First-principles data

rutile tin dioxide, V<sub>Sn</sub> center, charge -2, spin 1, about Ci symmetry, nucleus: Sn with 6 O at 2.04 to 2.07 Å, 3.96 Å from the atom with the most spin, mean of 2 alike
functional: hybrid DFT (HSE06)
remark: this charge is never the stable one; the isotropic part lacks core polarization
smallest-magnitude principal value of the ¹¹⁹Sn hyperfine tensor: 9.26 MHz
¹¹⁹Sn hyperfine A-tensor eigenvalue with the second-largest absolute value: 9.86 MHz
tin-119 hyperfine tensor eigenvalue with the largest absolute value: 10.0 MHz